{"compound": "non-crystalline In–Ga–Zn oxide with [In]:[Ga]:[Zn] = 1:2:1", "system": "O atom (bonded to 3 In and 1 Ga; 3.98 Å from the defect) at an O vacancy holding one H (charge +1; as H on metal; the missing O was bonded to 1 In and 2 Zn; nearest metals Zn at 1.9 Å, In at 1.9 Å, Zn at 1.9 Å, Ga at 3.5 Å and Ga at 3.7 Å)", "method": "LAK on r2SCAN geometries", "remark": "such values missed their lab check; a learned potential made the glass; includes a lasting rearrangement of the glass", "C_Q(¹⁷O) [MHz]": 2.38}
{"compound": "indium zinc oxide (amorphous, 2 In per 1 Zn)", "system": "O atom (bonded to 3 In and 1 Zn; to 2 In and 1 Zn without the defect; 3.32 Å from the defect) at interstitial H (charge -1; as H on metal; nearest metals In at 1.8 Å, In at 1.9 Å, Zn at 2.6 Å, In at 3.2 Å and Zn at 3.5 Å)", "method": "HSE06 on r2SCAN geometries", "remark": "such values missed their lab check; a learned potential made the glass; usually not the lowest form at this charge", "C_Q(¹⁷O) [MHz]": 6.79}
{"compound": "non-crystalline In–Ga–Zn oxide with [In]:[Ga]:[Zn] = 1:4:1", "system": "O atom (bonded to 3 Ga; 3.24 Å from the defect) at an O vacancy (charge 0; the missing O was bonded to 1 In, 1 Ga and 1 Zn; nearest metals Ga at 1.5 Å, In at 1.6 Å, Zn at 2.2 Å, Ga at 3.3 Å and Ga at 3.6 Å)", "method": "LAK on r2SCAN geometries", "remark": "such values missed their lab check; a learned potential made the glass", "C_Q(¹⁷O) [MHz]": 5.30}
{"compound": "amorphous In-Ga oxide (In:Ga = 1:5)", "system": "O atom (bonded to 3 Ga; 3.41 Å from the defect) at interstitial H (charge +1; as a hydroxyl; nearest metals Ga at 2.2 Å, Ga at 2.5 Å, In at 2.6 Å, Ga at 2.8 Å and Ga at 3.0 Å)", "method": "LAK on r2SCAN geometries", "remark": "such values missed their lab check; a learned potential made the glass", "C_Q(¹⁷O) [MHz]": 4.30}